Calculations on the (331) facet of Lu$_2$IrIn intermetallic [Fm$\bar{3}$m] with r2SCAN yield a surface energy of 1.0 J/m2.
With r2SCAN+rVV10, we obtain for the (001) facet of Cs$_3$In$_2$Bi$_2$ intermetallic [Immm] a surface energy of 0.2 J/m2.
With r2SCAN+rVV10, we obtain for the (123) surface of Ag2CuPTe4 [I-4] a surface energy of 0.4 J/m2.
Calculations on the (10-1) surface of In5Sn2Bi5 [C2/m] with r2SCAN+rVV10 yield a surface energy of 0.4 J/m2.
With r2SCAN, we obtain for the (10-14) surface of Y4Ti3GeO14 [R-3m] a surface energy of 1.4 J/m2.
Calculations on the (130) facet of YNiAl$_2$ intermetallic [Cmcm] (without spin polarization) with r2SCAN yield a surface energy of 1.6 J/m2.
Calculations on the (10-10) surface of PrPt3Cu2 [P6/mmm] with r2SCAN yield a surface energy of 1.7 J/m2.
With PBEsol, we obtain for the (11-21) surface of TaGe2 [P6222] a surface energy of 1.6 J/m2.
Calculations on the (411) facet of white tin (elemental tin) with r2SCAN+rVV10 (remark: perhaps lowered by a distortion) yield a surface energy of 0.7 J/m2. Experimentally, Sn (I41/amd) has a mean surface energy of 0.685 J/m² (in Sn vapour, wire stretching).
Calculations on the (131) facet of mercury cadmium oxide HgCd$_5$O$_6$ [C2/m] with r2SCAN yield a surface energy of 0.7 J/m2.
Calculations on the (11$\bar{1}$) facet of Au$_9$Ge$_2$O$_{11}$N [P1] with r2SCAN yield a surface energy of 0.2 J/m2.
Calculations on the (0001) facet of lithium zirconium telluride LiZr$_3$Te$_6$ [P$\bar{3}$m1] with r2SCAN+D4 yield a surface energy of 0.1 J/m2.